formula & symmetry & system & method & remark & result \\
\hline
BGa2P3 & Imm2, #44 & under biaxial strain of -3% in the (001) plane & PBEsol+D3(BJ) & - & hole mass (harmonic mean over directions) 0.247 m_e \\
quartz-type aluminum arsenate & - & using the AlPO4 cell parameters & r2SCAN meta-GGA & doubtful & hole mass (harmonic mean over directions) 4.181 m_e \\
cubic strontium stannate & Pm-3m, #221 & - & DFT (PBEsol) & doubtful & hole mass (harmonic mean over directions) 0.986 m_e \\
ordered Zr0.25Ti0.75O2 & C222, #21 & +2.4% biaxial (010) strain at constant perpendicular cell length & PW91 & doubtful & hole mass (harmonic mean over directions) 2.617 m_e \\
AlB3N4 & Imm2, #44 & at 4 GPa & PBE+D3 & doubtful & hole mass (harmonic mean over directions) 1.121 m_e \\
AlAsInP & Pmm2, #25 & uniaxial strain ε = -1% along [100] & DFT (PBE) & - & hole mass (harmonic mean over directions) 0.190 m_e \\
MgCdZn2O4 & P3m1 & +2.25% biaxial strain in the (0001) plane & DFT (PBE) & doubtful: the gap is so narrow that the bands may be inverted & hole mass (harmonic mean over directions) 0.459 m_e \\
AlGa2N3 & P63mc, #186 & [0001]–[11-20] shear strain: +3.38% & PBE+D4 & - & hole mass (harmonic mean over directions) 0.545 m_e \\
Ba2HfO6Pb & Cmmm, #65 & using the Sr2HfPbO6 cell parameters & DFT (PBEsol) & doubtful & hole mass (harmonic mean over directions) 0.553 m_e \\
ordered Cd0.5Zn0.5Te & P-4m2, #115 & under biaxial strain of +1.2% in the (110) plane & PBE+D3(BJ) & - & hole mass (harmonic mean over directions) 0.161 m_e; energy relative to the unstrained cell 1.215 meV/atom; mean in-plane stress, positive in tension 0.539 GPa \\
wurtzite magnesium telluride & - & under biaxial strain of -0.75% in the (0001) plane & DFT (PBE) & - & hole mass (harmonic mean over directions) 0.492 m_e; energy relative to the unstrained cell 0.789 meV/atom; mean in-plane stress, positive in tension -0.469 GPa \\
CaO2STi & P4/mmm, #123 & - & DFT (PBE) & doubtful & hole mass (harmonic mean over directions) 1.470 m_e \\
PbS4Zr & P3m1, #156 & - & DFT-LDA & doubtful: the gap is so narrow that the bands may be inverted & hole mass (harmonic mean over directions) 0.783 m_e \\
ordered SnS0.5Se0.5 & - & atomically thin sheet, using the Ge2SSe cell parameters & LAK & - & hole mass (harmonic mean over directions) 0.208 m_e \\
ordered Ge0.5Si2.5N4 & Pm, #6 & - & GLLB-SC & - & hole mass (harmonic mean over directions) 1.187 m_e \\
H6Sr2Zn & I4/mmm, #139 & - & WC & - & hole mass (harmonic mean over directions) 0.250 m_e \\